1. triclinic C26H18I2N2Pd in P-1: HSE computed smallest valence-to-conduction band separation at the same k-point 2.67 eV, computed fundamental gap including spin–orbit effects 2.41 eV, computed minimum direct band gap with spin-orbit coupling 2.45 eV